Simulation summary

formula; space group; method; remark; zone-centre transverse optical phonon frequency [cm⁻¹]; experimental value
cubic BP; -; GGA-PBE; -; 800; zone-centre TO phonon 799 cm⁻¹ (zincblende, 298 K, Raman scattering)
cubic BaF2; Fm-3m; r2SCANh; -; 187; zone-centre TO phonon 184 cm⁻¹ (fluorite, F1u mode, infrared)
scheelite SrWO₄; I4₁/a; PBE+D3; the highest polar mode's; 788; -
InSb; -; r²SCAN; -; 174; zone-centre TO phonon 22.9 meV (zinc blende, single crystal, 300 K)
orthorhombic BiCu₃S₃; P2₁2₁2₁; GGA-PBE; the highest polar mode's; 327; -
Ca12Al14O33; I-4; BLYP; the highest polar mode's; 881; -
B1 AgBr; -; PBE+D3; -; 87.3; zone-centre TO phonon 80.2 cm⁻¹
tetragonal BiOCl; P4/nmm; GGA-PBE; the highest polar mode's; 474; -
CdTe; -; vdW-DF2; -; 119; zone-centre TO phonon 141 cm⁻¹ (300 K, neutron scattering)
orthorhombic Ag₂WO₄; Pnn2; PBE0; the highest polar mode's; 918; -
rock-salt KCl; Fm-3m; LDA; -; 161; zone-centre TO phonon 142 cm⁻¹ (infrared reflectivity oscillator fit)
β-Cs₂SO₄; -; r2SCAN+D3; the highest polar mode's; 1136; -
rock-salt SrS; Fm3̄m; OFR2; -; 188; zone-centre TO phonon 194 cm⁻¹ (NaCl type)
B1 CrN; -; r²SCAN; -; 382; -
wurtzite GaN; P63mc; HSE06+D3; the highest polar mode's; 577; zone-centre TO phonon 532 cm⁻¹ (wurtzite, 298 K, A1, Raman)
orthorhombic Li₂GeO₃; Cmc2₁; GGA-PBE; the highest polar mode's; 765; -
AlSb; -; GGA-PBEsol; -; 311; zone-centre TO phonon 318.9 cm⁻¹ (298 K, Raman scattering)
wolframite-type ZnWO₄; -; BLYP; the highest polar mode's; 807; -
beta-Bi₂Mo₂O₉; -; BLYP; the highest polar mode's; 888; -
wolframite NiWO₄; -; PBEsol+U, on the crystal relaxed again in that, with a U of 6.2 eV on Ni and 6.2 eV on W; the highest polar mode's; 845; -
CsCl-type TlI; -; vdW-DF2; -; 23.5; zone-centre TO phonon 52 cm⁻¹ (CsCl type)
double perovskite Cs₂NaFeCl₆; Fm3̄m; r2SCAN+D4; the highest polar mode's; 249; -
CaWO4; I41/a; r²SCAN; the highest polar mode's; 803; -
rhombohedral Cs₄PbBr₆; -; PBE+D3; the highest polar mode's; 104; -
alpha-Mn₃O₄; -; PBE+U; the highest polar mode's; 571; -
rock-salt NaF; Fm-3m; r2SCAN+D3; -; 275; zone-centre TO phonon 245 cm⁻¹ (rock-salt, far-IR reflectance)
rock-salt EuSe; -; vdW-DF2; -; 118; zone-centre TO phonon 130 cm⁻¹ (cubic, 4.2 K, Raman scattering)
β-SiC; -; HSE06+D3; -; 831; zone-centre TO phonon 796 cm⁻¹ (3C, bulk value)
corundum-type Mg₄Ta₂O₉; -; HSE06+D3; the highest polar mode's; 793; -
anatase TiO2; I41/amd; revPBE; the highest polar mode's; 381; -
ceria (CeO2); Fm-3m; optB86b-vdW; -; 275; zone-centre TO phonon 283 cm⁻¹ (fluorite, ceramic, F1u mode, IR reflectivity fit)
cubic Cu₃N; Pm3̄m; vdW-DF-cx; the highest polar mode's; 665; -